r2SCAN-L gives NiPtBi2 (P-3m1) a DOS near EF (about ±0.2 eV) of 0.575 states/eV per atom and a Fermi-surface average of vF of 7.163 10⁵ m/s.
r²SCAN gives L21 MnFe2Si (+1.6% biaxial strain in the (110) plane) a DOS near EF (about ±0.2 eV) of 0.937 states/eV per atom, a Fermi-surface average of vF of 2.548 10⁵ m/s, a spin polarization near the Fermi level of -24.12 % and a max. atomic spin moment ms of 2.234 μ_B.
HSE06 predicts that LaCu2Al (P63/mmc) has a DOS near EF (about ±0.2 eV) of 0.629 states/eV per atom.
r²SCAN predicts that MgRh5 (P-62m) (on the lattice of MgCu5) has a DOS near EF (about ±0.2 eV) of 0.822 states/eV per atom, a free-carrier plasma energy averaged over all directions of 3.638 eV, a Drude plasma frequency for light polarized in the basal plane of 3.354 eV, a c-axis Drude plasma frequency of 4.148 eV, a product of resistivity and electron mean free path, averaged over directions of 14.04 10⁻¹⁶ Ω m² and a product of resistivity and electron mean free path in the ab plane of 15.96 10⁻¹⁶ Ω m².
SCAN+rVV10 predicts that Ba2Zn2Al (Immm) (on the lattice of Sr2Zn2Al) has a DOS near EF (about ±0.2 eV) of 0.656 states/eV per atom.
PBEsol gives La3ZnN (P4/mmm) a DOS near EF (about ±0.2 eV) of 0.867 states/eV per atom, a GH of 32.34 GPa, an E_Hill of 82.52 GPa, a c11 of 99.23 GPa, a c12 of 53.48 GPa and a c13 of 35.83 GPa.
LDA predicts that Os2B3 (P63/mmc) has a DOS near EF (about ±0.2 eV) of 0.182 states/eV per atom.
PBEsol predicts that Na3ZnF6 (R3) (on the lattice of Na3HgF6) (remark: doubtful: the average over energy may be far from the value at the Fermi level itself, and can even change the other way) has a DOS near EF (about ±0.2 eV) of 1.057 states/eV per atom.